Computed values

otherwise H-saturated Si(001)(2×1), reaction SiH4(g) → SiH3* + H* (dissociative adsorption) at the two atoms of one dimer (bare Si and bare Si), 2.36 nm² cell
functional: r²SCAN+rVV10
Si–Si distance for the bond formed in the reaction, in the product: 2.35 angstrom
length of the newly formed H-Si bond in the product: 1.49 angstrom